| crystal | case | theory | remark | Arrhenius E_a for molecular desorption at 250 °C [eV] | log10 of the molecular desorption rate constant in s⁻¹ at 150 °C | log10 of the molecular desorption rate constant in s⁻¹ at 250 °C | log10 of the molecular desorption rate constant in s⁻¹ at 350 °C |
|---|---|---|---|---|---|---|---|
| amorphous SiO₂ with 4.1 OH/nm² | tetrakis(dimethylamido)titanium adsorbed on a full inhibitor layer of acetic acid (bound by AcOH + OH* → C2H3O2* + H2O; 3.4 per nm²), less one molecule per cell,, 1.45 nm² supercell | transition-state theory on HSE06-D3(BJ)//r2SCAN+rVV10 | not checked against measurements; one patch of a glass that a learned potential made; the slab has a lower form; with estimated vibrations | 0.75 | 9.9 | 11.7 | 12.8 |
| a-Si₃N₄ surface bearing 4.3 NH₂ groups and 4.3 NH groups per nm² | HfCl4 adsorbed on a full inhibitor layer of methanesulfonic acid (bound by MeSO3H + NH2* → CH3SO3* + NH3; 3.4 per nm²), less one molecule per cell,, 1.16 nm² supercell | transition-state theory on ωB97M-V//r2SCAN+rVV10 | not checked against measurements; a better pose may have been missed; one patch of a glass that a learned potential made; the slab has a lower form; with estimated vibrations | 1.36 | 1.9 | 5.1 | 7.2 |
| clean (110) surface of tungsten | tetrakis(dimethylamido)hafnium adsorbed on a full inhibitor layer of butanal (bound by butanal → C4H7O* + ½ H2; 4.0 per nm²), less one molecule per cell,, 1.48 nm² supercell | transition-state theory on optB88-vdW//r2SCAN+rVV10 | not checked against measurements; with estimated vibrations | 1.19 | 5.0 | 7.7 | 9.5 |
| clean (0001) surface of ruthenium | (ethylcyclopentadienyl)(pyrrolyl)ruthenium adsorbed on a full inhibitor layer of acetylacetone (enol) (bound by Hacac → C5H7O2* + ½ H2; 2.5 per nm²), 1.57 nm² supercell | transition-state theory on optB88-vdW//r2SCAN+rVV10 | not checked against measurements; with estimated vibrations | 1.01 | 6.0 | 8.3 | 9.8 |